At the RPBE level, hcp Al shows a density of states within about 0.2 eV of the Fermi energy of 0.430 states/eV per atom and a mean carrier speed at the Fermi energy of 14.68 10⁵ m/s.
At the SevenNet-0 (machine-learned potential) level, AuCuSn$_2$ (Pmma, no. 51) (+3% uniaxial strain along [010]) shows a cell volume per atom of 21.7 A^3/atom.
At the PBEsol level, O$_6$Pb$_2$SnTi (I4mm, no. 107) (-1% biaxial strain in the (001) plane) shows a lattice strain Δd/d$_0$ of the (001) planes of 1.259 %.
According to rVV10, NbS$_3$Se$_2$Ta$_2$Te$_3$W (P3m1, no. 156) (-2% biaxial strain in the (0001) plane) has a lattice constant a of 3.427 Å, a c lattice constant of 26.59 Å, a density of 7.831 g/cm^3, a mean nearest-neighbour distance of 2.605 Å, a shortest center-to-vertex distance in the W coordination polyhedron of 2.580 Å and a longest W bond length in the first coordination shell of 2.751 Å.